Zr2N2Se (P63/mmc); HSE06; computed energy band gap 1.15 eV
Sr₃YCr₂O₈ (P1); HSE06; computed energy band gap 1.95 eV
K₄(H₃AsO₄)(HSO₄)₂(SO₄) (P-1); HSE06; computed energy band gap 6.41 eV
ScHfInGa (P4mm); r2SCAN; computed energy band gap 0.00 eV
ordered Mg₀.₂₅Hg₀.₇₅S (P-43m); HSE06; computed energy band gap 1.37 eV
K₂Ag₂PaSe₄ (C2/m); r2SCAN+rVV10; computed energy band gap 0.77 eV
K₂MoBr₄F₂ (Fmmm); HSE06; computed energy band gap 1.89 eV
LiRu2(P2O7)2 (P-1); HSE06; computed energy band gap 0.31 eV
RbSrVF₆ (Imma); HSE06; computed energy band gap 3.87 eV
Ba₃Sc₂O₅I₂ (I4/mmm); HSE06; computed energy band gap 4.88 eV
Na₂LiIBr₆ (P1); HSE06; computed energy band gap 2.38 eV
NiZrTe₂ (Cmce); HSE06; computed energy band gap 0.00 eV
CsPbCo₂Cl₈ (R-3); HSE06; computed energy band gap 0.13 eV
AgSeS (P2/m); HSE06; computed energy band gap 0.00 eV
Cs₄Cd₂PbSn (Amm2); HSE06; computed energy band gap 0.62 eV
KNa₂TlI₄ (P2/m); HSE06; computed energy band gap 3.91 eV
ThCuAsO (P4/nmm); HSE06; computed energy band gap 0.00 eV
ScNbIr₂Bi₂ (Pmn2₁); HSE06; computed energy band gap 0.83 eV
LiHI₃ (P-1); r2SCAN+rVV10; computed energy band gap 1.88 eV
SnP₂H₈Br₆ (Fm-3m); HSE06; computed energy band gap 2.38 eV
NbMnPd6 (P4/mmm); r2SCAN; computed energy band gap 0.00 eV
Ca₃Sn₄Te₈ (C2/m); HSE06; computed energy band gap 0.00 eV
Hf2Ni2AlBi (I-42d); HSE06; computed energy band gap 0.52 eV
Rb2Nb6VCl18 (R-3); HSE06; computed energy band gap 1.55 eV